gaseous NiCl, name: nickel monochloride by PBE0-D3(BJ)//ωB97X-D3(BJ) (remark: not checked against measurements) → first adiabatic ionization energy 9.05 eV
gaseous CrCl4, name: chromium tetrachloride by CCSD(T)//ωB97X-D3(BJ) (remark: not checked against measurements; a large triples correction) → first adiabatic ionization energy 9.99 eV, E(neutral) − E(anion) with both at the neutral equilibrium geometry 3.26 eV, electron affinity E(optimized neutral) − E(optimized anion) 3.93 eV
gaseous Ge(GeH3)Cl3, name: trichloro(germyl)germane by ωB97M-V//ωB97X-D3(BJ) (remark: not checked against measurements) → first adiabatic ionization energy 9.81 eV, E(neutral) − E(anion) with both at the neutral equilibrium geometry 0.15 eV, electron affinity E(optimized neutral) − E(optimized anion) 1.47 eV, first VDE of the corresponding monoanion 3.30 eV
gaseous PCl(SH), name: chloro(sulfanyl)phosphorus by ωB97M-V//ωB97X-D3(BJ) (remark: not checked against measurements) → first adiabatic ionization energy 7.84 eV
gaseous SiH2Si by ωB97M-V//ωB97X-D3(BJ) (remark: not checked against measurements) → first adiabatic ionization energy 7.69 eV
gaseous Hf(NMe2)(OiPr), name: (dimethylamido)(isopropoxo)hafnium by ωB97M-V//ωB97X-D3(BJ) (remark: not checked against measurements) → first adiabatic ionization energy 5.93 eV
gaseous TiF3Cl, name: chlorotrifluorotitanium by r²SCAN-D4//ωB97X-D3(BJ) (remark: not checked against measurements) → first adiabatic ionization energy 12.06 eV, E(neutral) − E(anion) with both at the neutral equilibrium geometry 0.74 eV, electron affinity E(optimized neutral) − E(optimized anion) 1.58 eV, first VDE of the corresponding monoanion 2.27 eV
gaseous ScCl2(NHMe2), name: dichloro(dimethylamine)scandium by ωB97M-V//ωB97X-D3(BJ) (remark: not checked against measurements) → first adiabatic ionization energy 6.01 eV